Within DFT-PBEsol, L1₁-ordered PtCu is found to have a ΔEf of -0.15 eV atom⁻¹.

ordered Pb2AlTa0.5Nb0.5O6 (I4/mmm) was studied in DFT-PBE, where its ΔEf equals -2.14 eV atom⁻¹.

Within DFT-PBE, La3GaBr3 (Pm-3m) is found to have a ΔEf of -1.48 eV atom⁻¹.

Within DFT-PBE, TiSiC2 (P3m1) is found to have a ΔEf of -0.14 eV atom⁻¹.

Mo6CuPt (Pm-3) was studied in PW91 (remark: doubtful: it includes the strain energy of another functional's geometry), where its ΔEf equals 0.02 eV atom⁻¹.

Within PET-OMat-S (machine-learned potential), Ga5AlP3As3 (Cm) is found to have a ΔEf of -0.39 eV atom⁻¹.

Pb2SnTiO6 (Amm2) was studied in r²SCAN+rVV10 (remark: doubtful: it includes the strain energy of another functional's geometry), where its ΔEf equals -2.15 eV atom⁻¹.

Within DFT (LDA), HfMoS3Te (P3m1) is found to have a ΔEf of -0.98 eV atom⁻¹.

Within DFT (LDA), La2ScV (Pmm2) is found to have a ΔEf of 0.51 eV atom⁻¹.

Within RPBE, ScInSnSiO7 (P1) (remark: doubtful: it includes the strain energy of another functional's geometry) is found to have a ΔEf of -2.11 eV atom⁻¹.

Within PBE+U, CaLuVO4 (Aem2) is found to have a ΔEf of -3.26 eV atom⁻¹.

KMgLuH6 (P3m1) was studied in SevenNet-0 (machine-learned potential) (remark: doubtful: it relaxed to a cell whose proportions differ from the given one's by over 8%), where its ΔEf equals -0.25 eV atom⁻¹.